Calculated properties

crystal, space group, case, functional, DOS near E_F (about ±0.2 eV) [states/eV per atom]
BaNi2P2, I4/mmm, +2% biaxial strain in the (001) plane, DFT (r2SCAN), 0.674